First-principles data

PBEsol on HSE06 geometries run on hafnium zirconium oxide (HfZrO4) [Pc, monoclinic], W substitutional on Hf next to a missing O atom, polar orthorhombic phase, Hf and Zr in alternate (001) planes, charge -1, spin 1/2, on the O site with 1 Hf and 2 Zr at a mean 2.11 Å, about C1 symmetry, nucleus: Zr with 6 O at 2.02 to 2.27 Å, 3.1 Å from the atom with the most spin (remark: this charge is never the stable one; the ground state is unsure) finished: spin-up minus spin-down electron count in the atom's Voronoi cell = 0.020 electrons
r²SCAN on HSE06 geometries run on monoclinic HfO2, Sc substitutional on Hf next to a W substitutional on Hf, charge 0, spin 1/2, about C1 symmetry, nucleus: O with 1 W at 1.92 Å and 2 Hf at 2.15 to 2.18 Å, 1.92 Å from the atom with the most spin finished: spin-up minus spin-down electron count in the atom's Voronoi cell = 0.032 electrons
HSE06 run on 4H-SiC, Al substitutional on Si next to a Be substitutional on Si, 4H polytype, charge 0, spin 1/2, on the hexagonal site of Si and the quasi-cubic site of Si, about Cs symmetry, nucleus: Si with 4 C at 1.87 to 1.90 Å, 1.87 Å from the atom with the most spin, mean of 2 alike, the higher in isotropic coupling's size of 2 such (remark: the ground state is unsure; may be spin-contaminated) finished: spin-up minus spin-down electron count in the atom's Voronoi cell = 0.001 electrons, l = 0 projected spin population in the atom's PAW sphere = -0.002 electrons, atomic p spin population ρp (PAW sphere) = -0.005 electrons, d-orbital spin population in the atom's PAW sphere = 0.006 electrons
HSE06 run on m-ZrO2, Cl substitutional on O next to a Ta substitutional on Zr, charge +1, spin 1/2, on the O site with 3 Zr at a mean 2.09 Å, about C1 symmetry, nucleus: Zr with 7 O at 2.05 to 2.26 Å, 3.49 Å from the atom with the most spin finished: spin-up minus spin-down electron count in the atom's Voronoi cell = 0.008 electrons, l = 0 projected spin population in the atom's PAW sphere = 0.002 electrons, d-orbital spin population in the atom's PAW sphere = 0.006 electrons
r²SCAN on HSE06 geometries run on wurtzite AlN, Hg substitutional on Al, charge +1, spin 1, about Cs symmetry, nucleus: Al with 4 N at 1.87 to 1.89 Å, 1.89 Å from the atom with the most spin, mean of 2 alike finished: spin-up minus spin-down electron count in the atom's Voronoi cell = -0.002 electrons
DD-PBE0 on HSE06 geometries run on diamond cubic Si [Fd-3m, cubic], substitutional Au next to substitutional Sb, charge +1, spin 1/2, about Cs symmetry, nucleus: Si with 4 Si at 2.34 to 2.36 Å, 3.75 Å from the atom with the most spin (remark: the ground state is unsure) finished: spin-up minus spin-down electron count in the atom's Voronoi cell = 0.027 electrons